Calculated properties

r2SCAN gives rock-salt thorium mononitride a calculated density of 11.83 g/cc, a cohesive energy of the solid of 7.09 eV atom⁻¹ and a D(EF) of 0.51 per eV per atom. When ThN (Fm-3m) is measured, the density is 11.9 g/cm³ and the cohesive energy is 1426 kJ/mol (heats of formation).
Boltzmann equation in r2SCAN gives LiZnGaGeP2S2 in P-42_1m (temperature: 300) a direction-averaged lattice contribution to the thermal conductivity at 300 K from Boltzmann transport theory at the r2SCAN level of 15.68 W/m·K, a r2SCAN phonon thermal conductivity κph in the direction of poorest heat conduction at 300 K of 5.97 W/m·K, a κph anisotropy (most conductive over least conductive direction) at T = 300 K in r2SCAN of 3.4, a mean phonon Γ/ω (r2SCAN, 300 K) of 0.8 % and a ratio of coherence conductivity κc to total lattice thermal conductivity κL at 300 K (BTE with the r2SCAN functional) of 1.07 %.
r2SCAN predicts that BaLaScTiO6 in R3 has a total magnetic moment per atom of 0.00 μB per atom.
r2SCAN predicts that CeNiPb in F-43m has a cell volume per atom of 23.1 Å^3/atom.
Boltzmann equation in r2SCAN+U predicts that MgVO2 in P4/mmm (temperature: 300) has a mean relative phonon linewidth at 300 K (BTE, r2SCAN+U) of 0.81 % and a proportion of κ_lat due to intermode phonon tunnelling at 300 K (Boltzmann transport, r²SCAN+U) of 0.46 %.
Boltzmann equation in r2SCAN+U predicts that pseudolyonsite (copper(II) orthovanadate) has a proportion of κ_lat due to intermode phonon tunnelling at 300 K (Boltzmann transport, r²SCAN+U) of 8.50 % and a r2SCAN+U average phonon linewidth-to-frequency ratio at 300 K of 2.1 %.
perturbation theory (r2SCAN) predicts that Cu3HgZn2GaSiTe8 in P2 has an ion-clamped dielectric constant passed to AMSET of 11.2.
r2SCAN+rVV10 gives β-SeO2 in Pmc21 a ΔHf of -0.75 eV atom⁻¹. Experimentally, SeO2 (P42/mbc) has a formation enthalpy of -53.9 kcal/mol (crystalline, rotating bomb calorimetry).
HSE06 gives K3As4OBr2Cl4F7 in P1 (remark: without LO-TO splitting) a highest optical phonon frequency at Γ of 788 cm^-1.
r2SCAN gives spinel MgGa2O4 in Fd-3m (temperature: 300) a r2SCAN Boltzmann-transport lattice thermal conductivity κl along the best-conducting direction at 300 K of 22.40 W/m·K, a mean κ_lat at 300 K with no phonon–isotope scattering (r2SCAN phonon BTE) of 22.64 W/m·K, a Γ_4ph/Γ_total of heat-carrying phonons at 300 K (r2SCAN, BTE) of 3.4 %, a phonon mean-free-path at a normalised accumulated thermal conductivity of 0.5 at 300 K (Peierls–Boltzmann equation, r²SCAN) of 147.8 nm, a lattice thermal conductivity κa at 300 K from r2SCAN BTE calculations of 22.40 W/m·K and a κph(300 K) parallel to b from the Peierls–Boltzmann equation at the r²SCAN level of 22.40 W/m·K. Measurements on MgGa2O4 (Fd-3m) find a thermal conductivity of 16.26 W/(m K) (spinel, single crystal, 298 K).
r2SCAN gives calcium metatantalate in P-3 a total magnetic moment per atom of 0.00 μB per atom.
r2SCAN gives TiW3 in R-3m (remark: the magnetic order is undecided) a total magnetic moment per atom of 0.00 μB per atom.